hybrid DFT (HSE06) run on silicon-I, pair made of a substitutional Ga atom and an interstitial Ni atom (remark: at or just beyond a band edge in HSE06) finished: transition level above valence band (+1/0) = 0.00 eV, transition level below conduction band (+1/0) = 1.15 eV
hybrid DFT (HSE06) run on CuHg2AlTe4 (Pmn21), Al on Cu's site (remark: further charges may be stable) finished: transition level above valence band (+2/+1) = 0.99 eV, transition level below conduction band (+2/+1) = 0.02 eV, transition level above valence band (+1/0) = 1.01 eV, transition level below conduction band (+1/0) = 0.00 eV
r²SCAN with HSE06 band edges run on hexagonal gallium(III) sulfide, S antisite on the Ga site, crystallographic site 6a located at 0.02, 0.36, 0.66 finished: transition level above valence band (-2/-3) = 2.03 eV, transition level below conduction band (-2/-3) = 0.89 eV
r²SCAN with HSE06 band edges run on Li6NBr3 (Ibca, orthorhombic), Pm dopant on a Li site, Wyck. 16f, x/a = 0.18, y/b = 0.14, z/c = 0.69 (remark: 4f levels left out) finished: transition level above valence band (+2/+1) = 2.25 eV, transition level below conduction band (+2/+1) = 1.23 eV, transition level above valence band (+1/0) = 3.07 eV, transition level below conduction band (+1/0) = 0.42 eV, transition level above valence band (0/-1) = 3.47 eV, transition level below conduction band (0/-1) = 0.02 eV